Computed values

r2SCAN meta-GGA predicts that interstitial H near the interface of nitrided SiO2 on 4H-SiC(11-20) (3.8 Å into the 4H-SiC from interface 2, bonded to 1 C + 1 Si at charge +1, bonded to 3 Si at charge -1) (remark: one site in one model; shallow levels aren't counted) has a stable charge state at the VBM of 4H-SiC of 1 e and a stable charge state for EF at the 4H-SiC conduction band minimum of -1 e.